Computed values

## AlSc [Pm-3m], vacancy-assisted Cd migration, on Sc's site, paired with a vacancy of Sc
optB86b-vdW on r2SCAN geometries results
remark: not checked against measurements
binding energy of the solute–vacancy pair (positive values mean binding): 0.09 eV

## bare tetragonal SrTiO3(001), TiO2-ended, ordered monolayer of the alcohol C4H10O (R-OH → RO* + H*, R = butyl, H* on a surface anion), 3.3 molecules per nm², 1 per cell
rev-vdW-DF2 results
number of gauche defects in the tails: 0 per cell
average number of bonds to the surface: 1 per molecule
O(molecule)–Ti(surface) bond length: 1.83 angstrom

## 4H-SiC, Mg atom occupying a Si lattice site neighboring a Si antisite on the C site, 4H polytype, charge +3, Cs symmetry, local vibrational mode: the 2nd highest of 4, mostly of atoms other than the defect's Si, in a phonon gap
r2SCAN meta-GGA results
remark: its lab check passed, but had no case like this
change in harmonic vibrational frequency when carbon-13 replaces one carbon-12 atom 1.97 Å from the defect's silicon: -11.1 cm⁻¹

## β-Ga2O3 [C2/m], Ge atom occupying a Ga lattice site neighboring a Ti atom occupying a Ga lattice site, charge +1, spin 1/2, on the Ga site with 4 O at a mean 1.84 Å and the Ga site with 6 O at a mean 2.00 Å, about C1 symmetry, nucleus: Ga with 4 O at 1.83 to 1.87 Å, 3.43 Å from the atom with the most spin
HSE06 hybrid DFT results
remark: rough, as it's sensitive to the k-mesh; the isotropic part lacks core polarization
principal value of A(⁶⁹Ga) closest to zero: 11.0 MHz
intermediate-magnitude principal value of the ⁶⁹Ga hyperfine tensor: 11.3 MHz
largest-magnitude principal value of the ⁶⁹Ga hyperfine tensor: 13.1 MHz

## SH/H-terminated Ge(100)-(2×1) (one of each per dimer, all SH on the same side of the dimer row), band of the bend of SH bonded to Ge (2 modes per cell) at the reacting site before the step S-H* + MoO2Cl2 → S-MoO2Cl* + HCl, 1.3 nm² cell
r2SCAN+rVV10 results
intensity-weighted centroid of the harmonic frequencies: 731 cm⁻¹
harmonic frequency ω of the deuterated analog (D for H): 532 cm⁻¹

## HfO2 [Pca21], Si atom occupying a Hf lattice site neighboring a Si atom occupying a Hf lattice site, charge +1, spin 1/2, about C1 symmetry, nucleus: Si with 4 O at 1.64 to 1.67 Å, part of the defect, 2.84 Å from the atom with the most spin
HSE06 hybrid DFT results
remark: a lower, rearranged state exists; the electron may be partly the host's own
spin density integrated over the atom's Voronoi cell: -0.004 electrons
spin-up minus spin-down p occupation in the atom's PAW sphere: -0.001 electrons
d-orbital spin population in the atom's PAW sphere: -0.001 electrons

## reaction MoH2Cp2* → MoH2(cyclo[CCHCHCHCH])(Cp)* + H* on Mo(111)
RPBE//rev-vdW-DF2 results
remark: it probably has a faster way to split; only an estimate, as no saddle converged; further bonds break past the saddle
transition-state level on the energy profile, with the gas-phase reactant as zero: -1.62 eV

## P_ad on RuAl(110) (mixed Al/Ru termination), 1.3 P atoms/nm², most stable site
rev-vdW-DF2 results
largest atomic displacement in the host lattice: 0.09 angstrom
host-lattice strain energy: 0.11 eV